Simulation summary

Calculations on a neutral P atom on Si's site in H-covered Si(001)-2×1, strained by +1.5% in its plane (2.44 nm² cell) with RPBE//r2SCAN+rVV10 (remark: r2SCAN+rVV10 missed its lab check) yield an E_seg, 9th → 6th layer (negative if favorable) of -0.01 eV and a segregation energy from the ninth atomic layer to the top atomic layer, with that site's H gone to the gas as ½ H2 (negative if favourable) of -0.88 eV.
With RPBE//r2SCAN+rVV10, we obtain for a neutral Al atom on Si's site in clean Si(001)-2×1, calculated in a cell of four dimers (periodic surface cell, 1.18 nm²) (remark: r2SCAN+rVV10 missed its lab check; may include the trapping of the dopant's carrier) an E_seg, 9th → 6th layer (negative if favorable) of 0.14 eV.
Calculations on a neutral In atom on Si's site in Si(001)-2x1:Cl (periodic surface cell, 2.36 nm²) with RPBE//r2SCAN+rVV10 (remark: r2SCAN+rVV10 missed its lab check) yield an E_seg, 9th → 6th layer (negative if favorable) of -0.03 eV and a segregation energy from the ninth atomic layer to the top atomic layer, with that site's Cl gone to the gas as ½ Cl2 (negative if favourable) of 0.65 eV.
Calculations on a neutral C atom on Si's site in clean Si(001)-2×1, strained by +1.5% in its plane (slab area 2.44 nm² per cell) with rev-vdW-DF2//r2SCAN+rVV10 (remark: r2SCAN+rVV10 missed its lab check) yield a segregation energy from the ninth atomic layer to the sixth atomic layer (negative if favourable) of -0.05 eV.
With rev-vdW-DF2//r2SCAN+rVV10, we obtain for a neutral Sb atom on Si's site in clean Si(001)-2×1, calculated in a cell of four dimers (periodic surface cell, 1.18 nm²) (remark: r2SCAN+rVV10 missed its lab check) an E_seg, 9th → 6th layer (negative if favorable) of -0.21 eV.
With rev-vdW-DF2//r2SCAN+rVV10, we obtain for a neutral B atom on Ge's site in Ge(001)-2x1:H (periodic surface cell, 1.28 nm²) (remark: r2SCAN+rVV10 missed its lab check) an E_seg, 9th → 6th layer (negative if favorable) of 0.01 eV and a segregation energy from the ninth atomic layer to the top atomic layer, with that site's H gone to the gas as ½ H2 (negative if favourable) of 0.88 eV.
With HSE06-D3(BJ)//r2SCAN+rVV10, we obtain for a neutral Sn atom on Si's site in clean Si(001)-2×1 (2.36 nm² cell) (remark: r2SCAN+rVV10 missed its lab check) an E_seg, 9th → 6th layer (negative if favorable) of -0.02 eV.
Calculations on a neutral P atom on Ge's site in Ge(001)-2x1:H (periodic surface cell, 1.28 nm²) with HSE06-D3(BJ)//r2SCAN+rVV10 (remark: r2SCAN+rVV10 missed its lab check) yield an E_seg, 9th → 6th layer (negative if favorable) of -0.01 eV and a segregation energy from the ninth atomic layer to the top atomic layer, with that site's H gone to the gas as ½ H2 (negative if favourable) of -0.95 eV.
With rev-vdW-DF2//r2SCAN+rVV10, we obtain for a neutral As atom on Si's site in Si(001)-2x1:H (periodic surface cell, 2.36 nm²) (remark: r2SCAN+rVV10 missed its lab check) an E_seg, 9th → 6th layer (negative if favorable) of 0.01 eV and a segregation energy from the ninth atomic layer to the top atomic layer, with that site's H gone to the gas as ½ H2 (negative if favourable) of -0.90 eV.
Calculations on a neutral Ge atom on Si's site in clean Si(001)-2×1, strained by +1.5% in its plane (2.44 nm² cell) with r2SCAN+rVV10 (remark: this method missed its lab check) yield an E_seg, 9th → 6th layer (negative if favorable) of 0.00 eV.
With RPBE//r2SCAN+rVV10, we obtain for a neutral Ga atom on Si's site in Cl-covered Si(001)-2×1 (2.36 nm² cell) (remark: r2SCAN+rVV10 missed its lab check) an E_seg, 9th → 6th layer (negative if favorable) of -0.02 eV and a segregation energy from the ninth atomic layer to the top atomic layer, with that site's Cl gone to the gas as ½ Cl2 (negative if favourable) of 1.04 eV.
With r2SCAN+rVV10, we obtain for a neutral As atom on Ge's site in clean Ge(001)-(2×1) (periodic surface cell, 1.28 nm²) (remark: this method missed its lab check) an E_seg, 9th → 6th layer (negative if favorable) of -0.17 eV.
With ωB97M-V//r2SCAN+rVV10, we obtain for a neutral Pb atom on Si's site in Cl-covered Si(001)-2×1 (2.36 nm² cell) (remark: r2SCAN+rVV10 missed its lab check) an E_seg, 9th → 6th layer (negative if favorable) of -0.01 eV.